First-principles data

* an O vacancy with added 2 Cl near the interface of amorphous SiO2 on amorphous InGaZnO4, 1.3 Å into the amorphous InGaZnO4 from interface 1: DFT-HSE06 (remark: one site in one model; a metastable level; the glass itself may hold the carrier; includes a wider rearrangement of the stack; its depth differs with its charge; this method missed its lab check) transition level above valence band of amorphous InGaZnO4 (+2/+1) 2.27 eV
* near-interfacial V_O defect with one S atom added, a-Al$_2$O$_3$ on a-InGaZnO$_4$, 0.2 angstroms inside the InGaZnO$_4$ (amorphous) from interface 1: HISS (remark: one site in one model; the passivant doesn't stay bonded at the defect; the defect moves or rebonds away from this site; includes a wider rearrangement of the stack; an unsure charge correction; its depth differs with its charge; the same calculation in HSE06 missed its lab check) transition level above valence band of amorphous InGaZnO4 (+6/+4) 2.53 eV